First-principles data

| Formula | Symmetry | Functional | Result |
|---|---|---|---|
| orthorhombic TiNbVN3 | Imm2 | DFT-r2SCAN | calculated bandgap 0.0 eV |
| cubic EuPdCdHg | F-43m | MACE-MPA-0 (machine-learned potential) | cell volume per atom 24 Å³ per atom |